First-principles data

Calculations on the band of the symmetric Ru-C stretch of C bonded to O and Ru (mixed with the skeletal bend at CH bonded to two C and Ru; skeletal bend at C bonded to O and Ru; one mode per cell) at the reacting site after the step Ru(chd)(CO)3 → Ru(chd)(CO)2* + CO (chd = 1,3-cyclohexadiene) on (101) surface of α-cristobalite SiO2 with 4.9 Q³ silanols/nm² (1.6 nm² cell) with DFT (PBEsol) (remark: not checked against measurements; the product may have lower forms) yield an IR intensity per cell from the dynamic dipole normal to the surface of 2.0 km/mol.